Simulation summary

Within r²SCAN, tetragonal Mg2Rh5SiB2 (P4/mbm) is found to have a G of 106.6 GPa and a modulus of elasticity of 275 GPa.